Simulation summary

RuPtAl2 [Pmmm]
functional: DFT-r2SCAN
calculated density: 10.62 g/cm³
average nearest-neighbor distance: 2.585 Å
unit-cell edge length a: 3.037 Å
unit-cell parameter b: 3.055 Å
lattice parameter c: 5.898 Å
⟨dNN⟩ (Ru site, 12-fold coordination): 2.703 Å

hexagonal yttrium silver phosphide (YAgP) [P-6m2]
functional: DFT-HSE06
density of electronic states g(E) within roughly 0.2 eV on either side of the Fermi level: 0.425 states/eV per atom
Fermi velocity averaged over the Fermi surface: 5.149 10⁵ m/s
shear modulus (VRH average): 36.63 GPa
Young's modulus (Voigt–Reuss–Hill average): 97.60 GPa
second-order elastic constant C11: 165.4 GPa
second-order elastic constant C12: 127.5 GPa